Computed values

Task: estimate the HSE06 on r2SCAN geometries result for Na on Cd's site at the Te core of the Frank partial of interstitial type in cubic cadmium(II) telluride (CdTe) (space group F-43m, #216) (b = 1/3⟨111⟩, line direction ⟨110⟩, stacking fault on (111), lowest-energy core structure found, one defect per 18.5 Å of dislocation line) (remark: not checked against measurements; includes the potential of a charged line, which depends on the cell).
Answer: transition level above the bulk valence band (+1/-1, at the core) 0.69 eV

Q: What does r2SCAN give for a vacancy on the In sublattice at the In core of the perfect 60° dislocation in cubic indium monophosphide (InP) (space group F-43m, #216) (Burgers vector 1/2⟨110⟩, line along ⟨110⟩, glide plane (111), core structure: glide set, with a 5/7 ring and a single period, one defect per 16.7 Å of line) (remark: not checked against measurements; includes the potential of a charged line, which depends on the cell; a neighbour fills the vacancy at the core or in the bulk)?
A: The transition level above the bulk valence band (+1/-1, at the core) is 0.33 eV.

Q: What does HSE06 on r2SCAN geometries give for substitutional Si on the P site at the Al-core 30° Shockley partial in cubic aluminum monophosphide (AlP) (space group F-43m, #216) (Burgers vector 1/6⟨112⟩, line along ⟨110⟩, glide plane (111), core structure: glide set, with its core atoms paired along the line, one defect per 15.5 Å of line) (remark: not checked against measurements; includes the potential of a charged line, which depends on the cell)?
A: The transition level above the bulk valence band (+1/-1, at the core) is 1.64 eV.

Q: What does r2SCAN give for nitrogen replacing germanium at the Shockley partial of 90° character in cubic germanium (Ge) (space group Fd-3m, #227) (Burgers vector 1/6⟨112⟩, line along ⟨110⟩, glide plane (111), core structure: glide set, with the double-period reconstruction, one defect per 16.1 Å of line) (remark: not checked against measurements)?
A: The transition level above the bulk valence band (+1/0, in the bulk) is 0.11 eV and the transition level above the bulk valence band (0/-1, in the bulk) is 0.22 eV.